Calculated properties

the gas-phase ligand exchange SnH3(CH3) + AlH3 → SnH4 + AlH2(CH3) by ωB97X-D3(BJ) => R_Sn–C (reacting bond in reactant 1) 2.13 Å, Mayer bond order of the reacting Sn-C bond in the first reactant 1.04, first reactant's Hirshfeld charge on tin 0.39 e, internuclear distance of the reacting Al–H bond in the second reactant 1.59 Å, Al-H Mayer BO (reacting bond, reactant 2) 0.95, Hirshfeld atomic charge q(Al) in the second reactant 0.49 e